First-principles data

| formula | space group | measured | functional | remark | Tc obtained by solving the anisotropic Eliashberg equations [K] |
|---|---|---|---|---|---|
| hcp Cd | - | superconducting temperature 0.56 K (zero magnetic field) | anisotropic Eliashberg theory in PBEsol | relaxed again to a c axis 6% shorter than its try's | 0.3 |
| Pd7AuAs2 | No. 139 | - | anisotropic Eliashberg theory in PBEsol | - | 0.0 |
| Ti2V3C5 | No. 12 | - | anisotropic Eliashberg theory in PBEsol | - | 7.3 |
| ScZrRu2 | No. 225 | - | anisotropic Eliashberg theory in PBEsol | - | 0.0 |
| Nb3MoSe8 | Pm | - | anisotropic Eliashberg theory in PBEsol | - | 16.2 |
| Y3In5 | No. 63 | - | anisotropic Eliashberg theory in PBEsol | - | 0.1 |
| Sc3GeN2 | No. 194 | - | anisotropic Eliashberg theory in PBEsol | - | 0.5 |
| Hf4GaSi | No. 124 | - | anisotropic Eliashberg theory in PBEsol | - | 0.1 |
| Sc2HfS4 | No. 65 | - | anisotropic Eliashberg theory in PBEsol | - | 1.9 |
| Ti3SiC2 MAX phase | - | - | anisotropic Eliashberg theory in PBEsol | - | 0.0 |
| Ti2InN | P63/mmc | superconducting temperature 7.5 K | anisotropic Eliashberg theory in PBEsol | - | 1.3 |
| YZr4N4 | No. 12 | - | anisotropic Eliashberg theory in PBEsol | - | 3.5 |
| Sc3Mg2Pd3 | No. 193 | - | anisotropic Eliashberg theory in PBEsol | - | 1.6 |
| Zr3Co3Tl | Cmcm | - | anisotropic Eliashberg theory in PBEsol | - | 2.0 |
| NiPdSi2 | No. 11 | - | anisotropic Eliashberg theory in PBEsol | - | 0.0 |
| Er3Ni2Ga4 | No. 12 | - | anisotropic Eliashberg theory in PBEsol | - | 2.5 |